DFT results

## AgCl6Na2Pd [P1]
r2SCAN shifted to the HSE06 gap results
RI (long-wavelength limit): 2.62
high-frequency relative permittivity: 6.85
real part of the complex refractive index at 589 nm: 1.71
long-wavelength birefringence: 0.187
optical anisotropy Δn (589 nm): 1.072
direct absorption edge (α = 1 μm⁻¹): 1.16 eV

## Cs2KAg3As2 [R-3m]
r2SCAN+rVV10 shifted to the HSE06 gap results
RI (long-wavelength limit): 2.65
high-frequency relative permittivity: 7.04
real part of the complex refractive index at 589 nm: 3.25
long-wavelength birefringence: 0.031
optical anisotropy Δn (589 nm): 0.222
direct absorption edge (α = 1 μm⁻¹): 2.22 eV

## Br6TlU [Cc]
r2SCAN+rVV10 shifted to the HSE06 gap results
RI (long-wavelength limit): 1.97
high-frequency relative permittivity: 3.90
real part of the complex refractive index at 589 nm: 2.06
long-wavelength birefringence: 0.030
optical anisotropy Δn (589 nm): 0.037
reciprocal dispersive power: 13

## sodium cadmium phosphate [Pnma]
r2SCAN shifted to the HSE06 gap results
RI (long-wavelength limit): 1.65
high-frequency relative permittivity: 2.71
real part of the complex refractive index at 589 nm: 1.66
long-wavelength birefringence: 0.012
optical anisotropy Δn (589 nm): 0.014
reciprocal dispersive power: 60